First-principles data

SevenNet-0 (machine-learned potential) gives Ge2ZrHfO6 in P4/mmm a formation enthalpy of -2.07 eV per atom.

DFT (PBE) gives HfNbSnO6 in Imm2 a formation enthalpy of -2.38 eV per atom.

vdW-DF-cx predicts that MoSSe in P-3m1 has a formation enthalpy of -0.95 eV per atom.

DFT-LDA predicts that a sheet of NbReS4 (remark: doubtful: it includes the strain energy of another functional's geometry) has a formation enthalpy of -1.04 eV per atom.